{"formula": "the aqueous oxidation of the Ge-Si bond of GeH3-SiH3 (a cluster model of SiGe) by H2O2 with F⁻", "case": "3 further explicit waters, etchant at 1 mol/L, its parts already together, multistep oxidation", "xc": "ωB97M-V/SMD//B3LYP-D4", "remark": "this method missed its lab check; no saddle was found, so a constrained structure stands in for it", "free energy of the second transition state (Ge–Si bond breaking) relative to the isolated reactants at 25 °C [kJ/mol]": 55.8}
{"formula": "the gas-phase abstraction Rh(Me-amd)(CO)2 + O → Rh(CH3NC(CH3)NCH2)(CO)2 + OH", "case": "Me-amd: N,N'-dimethylacetamidinate", "xc": "transition-state theory with Eckart tunneling on PW6B95-D3(BJ)//ωB97X-D3(BJ)", "remark": "not checked against measurements; in ωB97M-V at 300 °C it's limited by collisions, so only an upper bound; overstated, as the saddle lies below the reactants; the pair may be trapped as a complex", "log10 k_HPL at 100 °C (k in cm³/molecule/s)": -9.2, "log10 k_HPL at 200 °C (k in cm³/molecule/s)": -9.2, "log10 k_HPL at 300 °C (k in cm³/molecule/s)": -9.2, "log10 k_HPL at 400 °C (k in cm³/molecule/s)": -9.3}
{"formula": "2H-AlN", "case": "complex formed by S on the N site and Ga on the Al site, charge 0, spin 1/2, about Cs symmetry, nucleus: N with 4 Al at 1.86 to 1.90 Å, 3.21 Å from the atom with the most spin", "xc": "r²SCAN on HSE06 geometries", "remark": "in a test radical the isotropic part was over 25% off the all-electron value", "¹⁴N isotropic hyperfine coupling constant [MHz]": 24.8, "dipolar hyperfine coupling T of ¹⁴N (A∥ = A_iso + 2T) [MHz]": 1.73}
{"formula": "single F-for-O substitution in an amorphous oxide with cation composition In:Ga:Zn = 2:2:1", "xc": "DFT (r2SCAN)", "remark": "a learned potential made the glass; not checked against measurements; a lower hop is often missed; one hop doesn't show how mobile it is", "site-to-site standard deviation of the lowest single-hop migration barrier of F in charge state +1 [eV]": 0.48}
{"formula": "H-adatom-decorated Ru_Mo in isolated 1L 2H-MoS2", "xc": "hybrid DFT (HSE06)", "largest stable q (signed) [e]": 1, "minimum stable charge state [e]": -1}
{"formula": "Ruddlesden-Popper Ca5Sn4O13", "case": "stress-free, space group Cmc21, the ideal Ruddlesden-Popper cell's axes a ≤ b", "xc": "PBEsol on r²SCAN+rVV10 geometries", "remark": "not checked against measurements", "mean Z*_aa(O) [e]": -2.23, "site-averaged b-axis Born effective charge of oxygen [e]": -2.23, "average c-axis Born charge of oxygen [e]": -2.16}
{"formula": "m-HfO2", "case": "interstitial Ni atom, total magnetic moment 0 μB for q = +2 and 1 μB for q = +1", "xc": "HSE06 + one-dimensional multiphonon theory", "remark": "a lower electronic state was found; the host also self-traps holes; such values missed their lab check badly, and real capture can be far faster", "direct MPE hole capture cross section at room temperature (initial charge +1) [cm²]": 9.3e-22, "direct MPE hole capture cross section at 150 K (initial charge +1) [cm²]": 2.8e-23, "direct MPE hole capture cross section at 450 K (initial charge +1) [cm²]": 1.1e-20, "direct multiphonon hole capture coefficient at room temperature for the defect in charge state +1 [cm³/s]": 6.1e-15, "E_a of the hole-capture cross-section σ_p(T) around 300 K (initial charge state q = +1) [eV]": 0.15}
{"formula": "zirconium carbide ZrC", "sg": "Fm-3m, #225", "case": "Os diffusing by the vacancy mechanism, substitutional on the C site, paired with V_C", "xc": "PBEsol on r²SCAN geometries", "remark": "not checked against measurements; activation energies built on it missed their lab check", "3D migration barrier [eV]": 1.96, "highest saddle-point energy for solute jumps, relative to the most stable solute–vacancy pair [eV]": 1.96}
{"formula": "reaction Sc(Me-amd)Cp2* → Sc(cyclo[CCHCHCHCH])(Me-amd)(Cp)* + H* on Al/Sc-terminated Al3Sc(111) precovered with 2.0 Me-amd per nm²", "case": "2.03 nm² cell, Me-amd: N,N'-dimethylacetamidinate", "xc": "harmonic transition-state theory on RPBE//rev-vdW-DF2", "remark": "may be too fast, as any rise to the separated fragments isn't counted", "log10 γ (reaction probability per gas-phase collision with the surface, no blocking by the layer, 300 °C)": -27.9}
{"formula": "P-decorated Σ9 (114)[1-10] symmetric tilt grain boundary in fcc Ir", "case": "Ir-site substitution, solute areal density 0.8 nm⁻²", "xc": "LAK + Landauer transport", "remark": "the same calculation in r2SCAN missed its lab check on pure metals' clean boundaries; a lower structure may exist; may not be converged", "RA_doped − RA_clean [fΩ m²]": 0.021, "RA [fΩ m²]": 0.591, "mean electron reflection probability [%]": 54.3, "Landauer conductance divided by cross-sectional area [×10¹⁵ S/m²]": 0.9193}
{"formula": "slab of Pca2_1 Hf0.5Zr0.5O2(111) in contact on both sides with the (111) surface of short-circuited iridium electrodes", "case": "10 cation layers thick, ordered alloy, fcc Ir strained to match the film, abrupt interfaces, single domain, polarization relative to cubic fluorite", "xc": "PBEsol on r²SCAN+rVV10 geometries", "remark": "the same calculation in r2SCAN+rVV10 missed its lab check; includes any change in the interface's bonding", "n-type Schottky barrier for P away from the electrode relative to P toward it [eV]": -0.13}
{"formula": "H_i in a-In-Sn-Zn-O (In:Sn:Zn = 1:1:1)", "case": "charge -1, hydroxyl O bonded to Zn at 2.06 Å and In at 2.20 and 2.46 Å, next O at 1.88 Å from H", "xc": "DFT (r2SCAN)", "remark": "a learned potential made the glass; this method's wavenumbers just missed their lab check", "O-H stretching vibration wavenumber without anharmonic correction [1/cm]": 3436, "O–H bond length [Å]": 0.981, "QTAIM charge of H [e]": 0.61}
{"formula": "(2×1)-reconstructed Si(100) surface with each dimer atom capped by a single H", "case": "etch step (*Si)2SiI2 → the surface without it + SiI2(g) (SiI2 leaving; once the site has reacted with 1 HI), supercell cross-section 1.18 nm²", "xc": "r²SCAN+rVV10", "Δμ per cell along the outward normal (final minus initial surface, any gaseous product removed) [e Å]": 0.02}
{"formula": "amorphous Ga-Zn-O with Ga:Zn = 1:2", "case": "O atom (bonded to 1 Ga and 2 Zn at 1.82 to 2.00 Å), quenched, defect-free, sample ID 6", "xc": "LAK on r²SCAN geometries", "remark": "such values missed their lab check; a learned potential made the glass", "C_Q(¹⁷O) [MHz]": 4.30}
{"formula": "hydrogen-terminated 4H-SiC(11-20) surface", "case": "neutral S atom on C's site, slab area 1.07 nm² per cell", "xc": "r²SCAN+rVV10", "remark": "this method missed its lab check; the dopant has lost some of that site's bonds", "E_seg(5→1), negative when segregation is favoured [eV]": -1.70, "segregation energy from the fifth atomic layer to the top atomic layer, with that site's H gone to the gas as ½ H2 (negative if favourable) [eV]": -2.51}
{"formula": "added rhodium atom in amorphous silicon oxycarbide with 9% C and no H", "case": "E_F = E_g/2 above the VBM", "xc": "DFT (r2SCAN)", "remark": "not checked against measurements; the glass is a bond-switching model", "energetically favoured charge state [e]": 0.00}
{"formula": "H3O⁺-promoted hydrolysis of the Si–N bond of the Si3N4 model cluster SiF3-NHSiH3 in water", "case": "explicit solvation by 2 further H2O, 1 mol dm⁻³ etchant, by an associative mechanism", "xc": "PBE0-D3(BJ)/SMD//B3LYP-D4", "remark": "this method missed its lab check; ωB97M-V's Si-N barriers are far below those from measured etch rates", "Gibbs free energy barrier at 25 °C (largest rise from the reactants or any preceding minimum) [kJ/mol]": 53.1, "log10 of the per-bond transition state theory rate in s⁻¹ at 25 °C in 1 M etchant": 3.5}
{"formula": "titanium nitride TiN", "sg": "Fm-3m, #225", "case": "(153) facet, bulk-terminated steps on Ti-terminated (111) terraces, second most stable edge termination in PBEsol at chemical potentials midway between the elemental limits, lowest-coordinated atom Ti (CN = 2), stoichiometric", "xc": "RPBE on rescaled PBEsol geometries", "remark": "not checked against measurements", "E_vac − E_F [eV]": 3.18, "measured": "TiN (Fm-3m): work function 3.74 eV"}
{"formula": "substrate-free (01-11) slab of 6 cation planes cut from hexagonal La2O3 (space group P-3m1)", "case": "each face carrying 2 additional O as peroxide per 55 Å² cell, 2 × 1 lateral supercell, indexing cell 3.9 × 3.9 × 6.1 Å", "xc": "r²SCAN+rVV10", "remark": "not checked against measurements; the k-mesh can miss a band edge", "ionisation potential averaged over the two faces [eV]": 5.84, "depth of the conduction band minimum below the vacuum level, averaged over both faces [eV]": 1.90, "calculated band gap (counting any surface states) [eV]": 3.94}
{"formula": "amorphous InGaZnO_x (In/Ga/Zn molar ratio 2/3/1)", "case": "In atom (bonded to 4 O and 1 H; to 4 O without the defect; 2.02 Å from the defect) at interstitial H (charge -1; as H on metal; nearest metals In at 2.0 Å, In at 2.0 Å, Ga at 2.6 Å, Zn at 3.2 Å and In at 3.3 Å)", "xc": "DFT (r2SCAN)", "remark": "not checked against measurements; a learned potential made the glass; usually not the lowest form at this charge; without the cell's charged background, about 0.2 eV higher per unit of positive charge; with the core hole its sign may differ", "initial-state In 1s core-level binding energy shift relative to the In average in the defect-free film [eV]": -0.08, "initial-state chemical shift of the In 1s XPS binding energy from the same atom's defect-free value [eV]": -0.05}
{"formula": "amorphous SiO2 on an amorphous InGaZnO4 substrate", "case": "O atom (bonded to 1 Si at 1.63 Å and 2 In at 2.19 to 2.44 Å; 3.4 Å from the defect's centre; 1.8 Å into the amorphous InGaZnO4 from the interface) at an O vacancy with added N (charge -1; 1.3 Å into the amorphous InGaZnO4 from the interface) in a stack", "xc": "PBEsol ΔSCF on HSE06 geometries", "remark": "atoms' shifts narrowly missed their lab check; one small model of the interface", "O 1s core-level shift with respect to the mean binding energy in the interior of a-InGaZnO4 without the defect [eV]": -0.73, "ΔE_init(O 1s) relative to the mean binding energy inside defect-free a-InGaZnO4 [eV]": -1.20, "O 1s final-state shift, referenced to the mean peak position in the interior of the pristine amorphous InGaZnO4 [eV]": 0.47}
{"formula": "β-Si3N4(0001) with NH2 and NH coverages of 6.0 and 6.0 nm⁻²", "case": "etch step (*N)2(*NH)Si(OCH3) + H2O(g) → (*N)2(*NH)Si(OH) + CH3OH(g) (H2O replacing OCH3), supercell cross-section 1.50 nm²", "xc": "HSE06-D3(BJ)//r²SCAN+rVV10", "remark": "r2SCAN+rVV10 missed its lab check on barriers; a lower path may exist", "energy barrier from the adsorbed reactants to the transition state [eV]": 2.57, "transition-state energy relative to the separated reactants [eV]": 2.09, "reverse barrier from the adsorbed products [eV]": 2.89}
{"formula": "ruthenium (0001) bearing a complete H adlayer in the fcc positions", "case": "C atom (in a molecule with no bond to the surface; bonded to H and 2 C; one of 5 alike) of intact adsorbed aniline, surface coverage 0.99 nm⁻²", "xc": "PBEsol ΔSCF on r²SCAN+rVV10 geometries", "remark": "not checked against measurements", "core-level C 1s binding-energy shift (relative to C bonded to H and 2 C in gaseous aniline, a mean over 5 such atoms, after adding the adsorbate-free surface's work function) [eV]": -1.07}
{"formula": "MoO2F2* on C2H5-precovered Mo(110), 3.6 C2H5 nm⁻²", "case": "cell cross-section 1.12 nm^2", "xc": "optB88-vdW//rev-vdW-DF2", "remark": "the same calculation in rev-vdW-DF2 missed its lab check on clean surfaces; it may split as it lands", "coverage-induced change in adsorption energy from the clean surface (positive if weaker) [eV]": 0.04}